ordered Hf0.5Zr0.5O2 (No. 7), Mn on the Hf site, polar orthorhombic phase, Hf and Zr in alternate (001) planes, charge +1, spin 2, about C1 symmetry, nucleus: Mn with 6 O at 1.87 to 1.99 Å, part of the defect and with the most spin by HSE06 (remark: transition-metal guests' couplings missed their lab check; a state with opposed spins is lower; the ground state is unsure; the orbital term is left out, and may be large) => smallest-magnitude principal value of the ⁵⁵Mn hyperfine tensor -88.5 MHz, principal value of A(⁵⁵Mn) with the second-largest magnitude -98.6 MHz, A(⁵⁵Mn) principal value of largest magnitude -112 MHz, ⁵⁵Mn A_iso (core-polarisation contribution) -192 MHz
bare β-Si3N4 (0001) surface, Si atom (bonded to 3 H and Si; 2.1 Å above the adsorbate-free surface's top heavy atom) of intact adsorbed Si2H6, surface coverage 0.67 nm⁻² by r2SCAN ΔSCF on r2SCAN+rVV10 geometries (remark: not checked against measurements; the surface is metastable, as it has a lower form; at best metastable, as a reacted form is lower) => ΔEB(Si 2p3/2) relative to Si coordinated by 3 H and one Si in Si2H6 gas 0.13 eV, initial-state Si 2p3/2 binding energy shift with respect to Si bound to 3 H and another Si in gaseous Si2H6 1.69 eV, final-state contribution to the Si 2p3/2 core-level shift relative to Si bonded to 3 H and Si in gas-phase Si2H6 -1.56 eV
H-covered Ge(001)-2×1, reaction GeH3(g) + H* → GeH4(g) (abstraction by a radical) at a surface Sn atom next to Ge, lateral cell area of 2.56 nm² by HSE06-D3(BJ)//r2SCAN+rVV10 (remark: not checked against measurements) => ΔE_rxn from the separated reactants to the separated products -0.91 eV, ΔE_rxn from the separated reactants to the adsorbed products, prior to desorption -1.14 eV, desorption energy of the gaseous product 0.24 eV
Be_W substitutional defect in amorphous WSi2, averaged over sites by RPBE on r2SCAN geometries (remark: not checked against measurements; a learned potential made the glass; some hops differ from the host atom's; only 2 sites gave a value; sites were chosen for an easy hop of the host's atom) => Eb(solute–V_W), neighbouring pair, positive for attraction 0.00 eV, relative activation energy for vacancy hopping vs W (barrier difference less binding) -1.06 eV